crystal	space group	method	result
ZrTi2GaC	P4/mmm	DFT-r2SCAN	Ti quadrupolar coupling constant C_Q (absolute value) 80.4 MHz; highest nuclear quadrupole resonance frequency of titanium 17.2 MHz; V_zz(Ga) 2.91 ×10²¹ V/m²; EFG asymmetry parameter η at the Ga site 0.00; Ga quadrupolar coupling constant C_Q (absolute value) 12.0 MHz; highest nuclear quadrupole resonance frequency of gallium 6.01 MHz
CuPtSbO6	C2/c	r²SCAN+U	Sb quadrupolar coupling constant C_Q (absolute value) 112 MHz; highest nuclear quadrupole resonance frequency of antimony 33.5 MHz